First-principles data

[v2-sregTM] (100)-oriented SrMg2SnSi surface (No. 107), 9.2 Å thick film: density of states within about 0.2 eV of the Fermi level = 0.399 states/eV per atom
[r2SCAN] La4In2O (No. 139): density of states within about 0.2 eV of the Fermi level = 0.592 states/eV per atom
[HSE06] TaNiSi (Pnma), (100) surface, 6.2 Å film: density of states within about 0.2 eV of the Fermi level = 0.702 states/eV per atom
[HSE06] (100)-oriented MgAu8Ga2 surface (No. 12), 14.2 Å thick film: density of states within about 0.2 eV of the Fermi level = 0.210 states/eV per atom
[HSE06] (11-20)-oriented Ti4C2SSe surface (No. 187), 8.0 Å thick film: density of states within about 0.2 eV of the Fermi level = 0.310 states/eV per atom
[vdW-DF-C09] FePd3Cu (Cmcm), (110) surface, 7.6 Å film: density of states within about 0.2 eV of the Fermi level = 0.735 states/eV per atom, largest spin moment on one atom = 3.384 μB
[r2SCAN+rVV10] (010)-oriented V6Mo2Mn surface (No. 12), 8.5 Å thick film: density of states within about 0.2 eV of the Fermi level = 0.980 states/eV per atom
[LDA] (100)-oriented CaRh2Ge2 surface (No. 139), 4.1 Å thick film: density of states within about 0.2 eV of the Fermi level = 0.667 states/eV per atom
[PBEsol] La5ScZn4, (110) thin film, approximately 8 Å thick, with Cd on the outermost Zn sites: density of states within about 0.2 eV of the Fermi level = 1.210 states/eV per atom
[HSE06] (100)-oriented Pt2GeSn surface (No. 59), 7.9 Å thick film (remark: doubtful): density of states within about 0.2 eV of the Fermi level = 0.374 states/eV per atom
[N12] (110)-oriented Y5Te surface (No. 123), 8.0 Å thick film: density of states within about 0.2 eV of the Fermi level = 1.586 states/eV per atom
[r2SCAN] TaTi2SiC4 (P3m1), (11-20) surface, 8.2 Å film: density of states within about 0.2 eV of the Fermi level = 0.198 states/eV per atom
[HSE06] (0001)-oriented Co surface (No. 191), 8.8 Å thick film (remark: doubtful: the run may have ended in a false, metastable or unconverged electronic or spin state): density of states within about 0.2 eV of the Fermi level = 0.170 states/eV per atom, spin polarisation near the Fermi level = 16.18 %, largest spin moment on one atom = 2.177 μB
[PBEsol] Fe4CoPt3 (No. 139): density of states within about 0.2 eV of the Fermi level = 0.859 states/eV per atom, spin polarisation near the Fermi level = -43.12 %, shear modulus (Hill average) = 99.32 GPa, Young's modulus (Hill average) = 259.4 GPa, elastic constant C11 = 299.0 GPa, elastic constant C12 = 185.7 GPa
[N12] (010)-oriented VMo3 surface (No. 71), 6.5 Å thick film (remark: doubtful): density of states within about 0.2 eV of the Fermi level = 1.251 states/eV per atom
[rMS-RPBEl] (11-20)-oriented Pt2Al3 surface (No. 164), 4.2 Å thick film (remark: doubtful): density of states within about 0.2 eV of the Fermi level = 0.457 states/eV per atom
[HSE06] (110)-oriented PtAu3 surface (No. 47), 9.3 Å thick film: density of states within about 0.2 eV of the Fermi level = 0.298 states/eV per atom
[r2SCAN+D3(BJ)] NbSn2PtS8 (No. 10), 2D sheet, thickness of 2 layers (remark: doubtful): density of states within about 0.2 eV of the Fermi level = 0.297 states/eV per atom
[HISS] ScAlGe (P4/nmm), (100) surface, 15.4 Å film: density of states within about 0.2 eV of the Fermi level = 0.400 states/eV per atom
[r2SCAN] Y5PdTe4 (I4/m), (100) surface, 9.5 Å film (remark: doubtful): density of states within about 0.2 eV of the Fermi level = 0.691 states/eV per atom
[HSE06] (100)-oriented LuMn2Ge2 surface (No. 139), 7.7 Å thick film: density of states within about 0.2 eV of the Fermi level = 0.393 states/eV per atom, spin polarisation near the Fermi level = 30.02 %, largest spin moment on one atom = 3.869 μB
[GAM] NbPt (No. 51): density of states within about 0.2 eV of the Fermi level = 0.887 states/eV per atom, mean Fermi velocity = 3.812 10⁵ m/s
[PBEsol] (10-10)-oriented Sc4RhCu2Ga surface (No. 166), 6.6 Å thick film: density of states within about 0.2 eV of the Fermi level = 0.691 states/eV per atom
[HSE06] (010)-oriented La2CuSn6 surface (No. 38), 8.9 Å thick film: density of states within about 0.2 eV of the Fermi level = 0.383 states/eV per atom